r²SCAN+rVV10 predicts that tetragonal Hf2Ni2AlAs [No. 122] (+2% strain along [001], no Poisson relaxation) has an energy difference ΔE with respect to the unstrained lattice of 5.117 meV per atom and a uniaxial stress σ (positive in tension) of 4.834 GPa.

DFT (LDA) predicts that tetragonal CrZn [No. 129] (90° spiral magnetic order) has a largest single-site spin moment (m_max) of 0.000 μB and a ΔE relative to the FM-initialised state of 0.000 meV per Cr atom.

optB88-vdW gives orthorhombic BaPdS2 [No. 63] (ε_biax = -1% in the (001) plane) an energy difference ΔE with respect to the unstrained lattice of 1.781 meV per atom and a ⟨σ_∥⟩ (tension positive) of -1.125 GPa.

DFT-HSE06 gives cubic V2Ir [No. 227] (in the Cr2Ir lattice) a D(E) averaged from about 0.2 eV below to about 0.2 eV above E_F of 0.338 states/eV per atom.

r²SCAN+D3(BJ) gives triclinic C4H12F4O2Se2Sn2 [No. 2] (external pressure of 0.5 GPa) an average electron effective mass of 1.48 mₑ.

TM gives TaMn4Au [F-43m] a net magnetic moment μ of 0.35 μ_B/atom.

DFT-r2SCAN predicts that Hg7Se5Te2 [R3m] has an enthalpy of formation of -0.21 eV per atom.

PET-OMat-S (machine-learned potential) gives trigonal MgPb3Sn2S6 [No. 156] an isotropic shear modulus μ (Hill approximation) of 25.93 GPa, a VRH Young's modulus of 67.10 GPa, a single-crystal elastic constant C11 of 79.80 GPa, a single-crystal elastic constant C12 of 33.85 GPa, a single-crystal elastic constant C13 of 44.32 GPa and a single-crystal elastic constant C33 of 86.86 GPa.

DFT (LDA) predicts that monoclinic InBiSe2 [No. 12] has a D(E) averaged from about 0.4 eV below to about 0.4 eV above E_F of 0.082 states/eV per atom.

r²SCAN+SOC predicts that CaAg6Ga2 [P4/mmm] (remark: doubtful: the k-mesh, or the interpolation on it, may be too coarse) has a D(E) averaged from about 0.2 eV below to about 0.2 eV above E_F of 0.276 states/eV per atom.

DFT-PBEsol predicts that Cu3Pt3NiSn [Amm2] has a calculated energy band gap of 0.00 eV.

DD-RSH-CAM predicts that tetragonal KNbO3 [No. 99] (ε_biax = -1% in the (110) plane) has a calculated direct band gap of 4.712 eV.